Simulation summary

ZrSSe in P2/m, 2D form, 1L nanosheet
functional: HISS
valence band maximum below the vacuum level: 6.81 eV

LiAgMoO₄ (100) in I4̄, slab thickness = 5.0 Å
functional: DFT-r2SCAN
valence band maximum below the vacuum level: 7.00 eV

Li2Ba2PSb in P-6m2, (11-20) surface, 9.4 Å film
functional: DFT-HSE06
valence band maximum below the vacuum level: 3.19 eV

beta-OsP₄ (001), slab thickness = 18.7 Å
functional: HISS
valence band maximum below the vacuum level: 5.80 eV

TlMnCl₃ (010) in Pnma, slab thickness = 7.5 Å
functional: DFT-r2SCAN
valence band maximum below the vacuum level: 6.26 eV

Rb₂LiAlF₆ (112̄0) in P3̄m1, slab thickness = 5.9 Å
functional: DFT-PBEsol
valence band maximum below the vacuum level: 7.23 eV

MoO2Cl2, sheet
functional: DFT-PBEsol
valence band maximum below the vacuum level: 8.02 eV

Pb4SnSe5 in C2/m, (110) surface, 8.1 Å film
functional: DFT-HSE06
valence band maximum below the vacuum level: 4.98 eV

Ag₂TeS (110) in Cmc2₁, slab thickness = 4.1 Å
functional: DFT-r2SCAN
valence band maximum below the vacuum level: 5.49 eV

VMoTaO₆ (101) in P4̄2₁m, slab thickness = 8.3 Å
functional: DFT-r2SCAN
valence band maximum below the vacuum level: 4.86 eV

Cd₃Zn₂S₂Te₃ (100) in Imm2, slab thickness = 8.6 Å
functional: DFT-r2SCAN
valence band maximum below the vacuum level: 5.38 eV

Y₂CBr₂ in R3̄m, 2D form, 2 layers thick
functional: r2SCAN+D3(BJ)
valence band maximum below the vacuum level: 5.87 eV